DFT (r2SCAN) predicts that GeNi4Si (space group P-6m2) has a formation energy of -0.34 eV atom⁻¹.
rev-vdW-DF2 gives Br3Cl3Cs2Pb2 (space group R-3m) (+1% biaxial strain parallel to (0001)) an energy relative to the unstrained structure of 0.556 meV/atom and a mean in-plane stress (negative in compression) of 0.223 GPa.
PET-MAD-S 1.6 (machine-learned potential) predicts that GeCSi6 (space group Cm) (-2.4% biaxial strain in the (100) plane) has an atomic volume of 17.4 Å³ per atom.
MS2 predicts that intermetallic MnFe2Pt9 (space group P4/mmm) has a net magnetization of 1.09 Bohr magnetons per atom.
GLLB-SC predicts that Ga2B3N3P2 (space group Cm) (at 10 GPa) has a me* of 0.45 m_e.
HSE06@PBE predicts that PbTeO3 (lead(II) tellurite) (space group P2_1/m) (under uniaxial strain of -2% in the [010] direction) has a calculated band gap of 3.43 eV.
DFT-PBEsol predicts that GeO8Si3 (space group Cmmm) (+1.6% biaxial strain parallel to (001)) has a length of lattice vector a of 6.082 angstrom, a lattice constant b of 6.130 angstrom, a c lattice constant of 5.429 angstrom, a theoretical density of 4.674 g cm⁻³, an average nearest-neighbour interatomic distance of 1.780 angstrom and a shortest bond length from Si to its first coordination sphere of 1.763 angstrom.
DFT-PBEsol gives Be3O3TeZn (space group Pm) an atomic volume of 13.9 Å³ per atom.
DFT-PBE predicts that C6Ge2Mn21 (space group Fm-3m) has a formation energy of -0.06 eV atom⁻¹.
DFT-PBE gives the barium lead tin oxide Ba2PbSnO6 (space group P4/mmm) (+3% biaxial strain parallel to (001)) (remark: doubtful) a DOS within ~0.2 eV of EF of 0.125 states/eV per atom and an energy relative to the unstrained structure of 18.93 meV/atom.
PET-MAD-S 1.6 (machine-learned potential) gives intermetallic TlGaBi2 (space group P4/mmm) (remark: doubtful: it relaxed to a cell whose proportions differ from the given one's by over 8%) a formation energy of 0.12 eV atom⁻¹.
DFT-PBEsol predicts that GeN2OSi (space group P2_1) (under biaxial strain of +2.4% in the (001) plane, other dimensions fixed) has a me* of 0.41 m_e.
PET-OMat-S (machine-learned potential) predicts that In4P3Sb (space group P3m1) has an elastic modulus C44 of 21.55 GPa.
GLLB-SC predicts that KInTe2 (space group I4/mcm) (+4.5% biaxial strain in the (110) plane, other dimensions held) has a harmonic average of the effective mass of holes over crystal directions of 0.788 m_e.
AM05 gives AgSTeY (space group Pmm2) an atomic volume of 24.9 Å³ per atom.
DFT (LDA) gives the lead zinc sulfide PbZn4S5 (space group I-4m2) a minimum optical phonon frequency ω_min at the Γ point (imaginary modes negative) of -25.79 cm^-1.